First-principles data

| Crystal | Space group | Functional | E_form [eV atom⁻¹] | experiment |
|---|---|---|---|---|
| Mg(OH)2·3H2O | Cc | r2SCAN+rVV10 | -1.32 | - |
| RbCuCrS4 | I-4 | r2SCAN | -0.74 | - |
| V2GeC | P6_3/mmc | r2SCAN | -0.54 | - |
| thallous oxide (Tl2O) | R-3m | r2SCAN | -0.66 | formation enthalpy = -175 kJ/mol (298 K) |
| La2Tm4O9 | R-3 | r2SCAN | -3.77 | - |
| Mn2O(SO4) | I41/amd | r2SCAN+U | -1.84 | - |
| (C4H6O2)(Cl2) | P-1 | r2SCAN+D4 | -0.33 | - |
| RbLi3S2 | P-3m1 | r2SCAN+rVV10 | -1.42 | - |
| K3Nb5O10 | C2 | PBEsol | -2.45 | - |
| BaHgZn | Pnma | r2SCAN | -0.40 | - |
| BaCd2Sb2 | P-3m1 | r2SCANh | -0.74 | - |
| Rb2Co2O5 | R32 | r2SCAN | -1.34 | - |